Simulation summary

| Formula | Space group | Method | Lowest q = 0 optical phonon frequency ν$_{opt}$ (minus sign if imaginary) [cm⁻¹] |
|---|---|---|---|
| Na$_2$AgInSe$_2$ | P$\bar{6}$m2, no. 187 | PET-OMat-S (machine-learned potential) | -41.24 |
| Sc3GeSe2 | Immm | PET-OMAD-S (machine-learned potential) | 104.8 |